Calculated properties

Task: estimate the r²SCAN result for CsLiSnF6 [P312] (on the lattice of CsLiTiF6) (remark: without LO-TO splitting).
Answer: top zone-centre optical mode 576 cm^-1

Task: estimate the PBEsol result for BaSrMg4Ag6 [P6/mmm] (+1.5% biaxial strain in the (10-10) plane) (remark: without LO-TO splitting).
Answer: top zone-centre optical mode 253 cm^-1

Task: estimate the r²SCAN result for RhNi3 [I4/mmm] (remark: without LO-TO splitting).
Answer: top zone-centre optical mode 267 cm^-1

Q: What does MACE-MPA-0 (machine-learned potential) give for OsAu5 [Cmmm] (remark: without LO-TO splitting)?
A: The top zone-centre optical mode is 139 cm^-1.

Task: estimate the PET-OMAD-S (machine-learned potential) result for Zn2ScPd3 [P4/mmm] (remark: without LO-TO splitting).
Answer: top zone-centre optical mode 262 cm^-1

Task: estimate the PBEsol result for In3SbTe2 [Immm] (at 0.5 GPa) (remark: without LO-TO splitting).
Answer: top zone-centre optical mode 132 cm^-1

Task: estimate the PET-OMat-S (machine-learned potential) result for L12 MnNi3 [Pm-3m] (+2% uniaxial strain along [001], other dimensions held) (remark: without LO-TO splitting).
Answer: top zone-centre optical mode 277 cm^-1

Q: What does PBEsol give for TiSe2 [Pbcn] (-1.6% biaxial strain in the (001) plane) (remark: without LO-TO splitting)?
A: The top zone-centre optical mode is 325 cm^-1.

Task: estimate the PBEsol result for Li3NbO4 [I4/mmm] (at 6 GPa) (remark: without LO-TO splitting).
Answer: top zone-centre optical mode 700 cm^-1

Task: estimate the PBEsol result for In2Al3P4Sb [R3m] (-1% biaxial strain in the (11-20) plane) (remark: without LO-TO splitting).
Answer: top zone-centre optical mode 445 cm^-1

Q: What does PET-OMAD-S (machine-learned potential) give for Al7As2Sb5 [R3m] (+2% uniaxial strain along [11-20]) (remark: without LO-TO splitting)?
A: The top zone-centre optical mode is 349 cm^-1.

Task: estimate the AM05 result for Sb3AlAs4 [P3m1] (remark: without LO-TO splitting).
Answer: top zone-centre optical mode 409 cm^-1